1. one Zr adatom at the A step of Re(0001), the step with a square microfacet: r2SCAN+rVV10 (remark: this method missed its lab check on barriers) migration barrier on the upper terrace, by hopping 0.132 eV, diffusion barrier for hopping along the lower step edge 0.146 eV, step-descent barrier by hopping, from the upper step edge 0.746 eV, additional step-edge barrier for hopping down, taken as descent saddle energy minus terrace saddle energy 0.836 eV, interlayer diffusion barrier by the exchange (push-out) mechanism, from the upper step edge 0.824 eV, Ehrlich–Schwoebel barrier for exchange (step-descent saddle energy minus terrace saddle energy) 0.913 eV
2. SiH(CH3)3 adsorbed on Ir(111) precovered with 7.8 Cl per nm², 1.03 nm² cell: rev-vdW-DF2 (remark: the search may have missed a lower arrangement of the layer) total net Bader charge summed over the adsorbate atoms 0.01 e, Δφ on adsorption 0.12 eV, highest adsorbate normal-mode frequency (harmonic approximation) 3016 cm^-1